{"formula": "Ni(CH2CHCH2)2 on Ni/Si-terminated NiSi(111) in the presence of preadsorbed CH3 (5.2 × 10¹⁴ cm⁻²)", "case": "lateral cell area: 1.16 nm²", "xc": "optB88-vdW//rev-vdW-DF2", "remark": "the same calculation in rev-vdW-DF2 missed its lab check on clean surfaces; it binds differently on the clean surface", "change in adsorption energy from the clean surface (positive if weaker) [eV]": 2.60}
{"formula": "the reaction CH3CH2I* → C2H5* + I* on Mo(110) precovered with 8.9 Cl per nm²", "case": "1.12 nm² cell", "xc": "harmonic transition-state theory on RPBE//rev-vdW-DF2", "remark": "the layer rearranges into a higher form than its reference, and a lower one may exist; the barrier may be too high, as the path starts above the reactants' lowest state; the saddle is mainly another motion than the bond's breaking", "log10 of the backward rate constant in s⁻¹ (300 °C, per site at unit coverages)": 8.1}